Simulation summary

| Formula | Symmetry | System | Theory | Remark | Mean electron effective mass [m_e] | experiment |
|---|---|---|---|---|---|---|
| cubic cesium lead bromide | Pm3̄m | shear strain of +1.5% between the [001] and [110] directions | GGA-PBE | - | 0.23 | - |
| CdAg₄SrO₄ | C2 | - | r2SCAN+rVV10 | - | 0.51 | - |
| Li₃AgH₈N₄ | I4̄ | +1.5% (001) biaxial strain | AM05 | - | 0.50 | - |
| NbOI₂ (niobium oxide diiodide) | - | atomically thin sheet | DFT-LDA | doubtful | 0.28 | - |
| SiO₂ (silica) | Cc | under uniaxial strain of +3% in the [010] direction | GGA-PBE | - | 0.56 | SiO2 (amorphous): electron mass 0.5 m_e (film, tunnelling effective mass, thermally grown thin oxide, Fowler-Nordheim tunnelling) |
| Pb₂LiO₆I | Fm3̄m | -3% (111) biaxial strain | GGA-PBE | - | 0.86 | - |
| AlGa₅P₆ | Cm | +1% (001) biaxial strain | GGA-PBE | doubtful | 0.34 | - |
| CsAlH4 | Pnma | - | GGA-PBE | - | 1.08 | - |